Computed values

PBEsol ΔSCF on r2SCAN+rVV10 geometries predicts that a Sb atom (in C4H11N2Sb; bonded to 2 N, and to O of the surface) of the adsorbed product of the step O-Sb(NMe2)2* + H → O-Sb(NMe2)(NMeCH2)* + H2 (earlier: Sb(NMe2)3 binds at O-H and loses NMe2 as HNMe2) on hydroxylated α-cristobalite SiO₂(101) (single silanols, 4.9 OH/nm²) (surface coverage 0.61 nm⁻²) (remark: not checked against measurements; the product may have lower forms; less sure, as electrons probably drifted into a level that the hole pulls down) has a core-level Sb 3d5/2 binding-energy shift (relative to Sb bonded to 3 N in gaseous Sb(NMe2)3) of 0.94 eV.